DFT results

[optB86b-vdW] rhombohedral In3GaPSb3 [R3m], neutral interstitial gallium, supercell size: 32 atoms, reference: pure elements (remark: doubtful: it includes the strain energy of another functional's geometry): formation enthalpy = 1.21 eV